Q: What does r2SCAN give for YCuZn₃Te₅ (yttrium copper zinc telluride) (P3m1)?
A: The magnetic moment is 0.00 μB/atom.

Q: What does r2SCAN+rVV10 give for Rb₂HgTeO₄ (P4/mmm)?
A: The magnetic moment is 0.00 μB/atom.

Task: estimate the r2SCAN result for thallium monosulfide (Pnma).
Answer: magnetic moment 0.00 μB/atom

Q: What does r2SCAN give for the Mg-Mn-Ga-Sn compound MgMn₆Ga₂Sn₄ (Amm2)?
A: The magnetic moment is 0.00 μB/atom.

Task: estimate the r2SCAN result for Y₃BeI₃ (yttrium beryllium iodide) (P-31m).
Answer: magnetic moment 0.11 μB/atom

Q: What does r2SCAN give for NbN2 (I4/mcm)?
A: The magnetic moment is 0.00 μB/atom.

Task: estimate the HSEsol result for Rb2CuTaS4 (Fddd).
Answer: magnetic moment 0.00 μB/atom

Task: estimate the r2SCAN result for LuAgSn (F-43m).
Answer: magnetic moment 0.00 μB/atom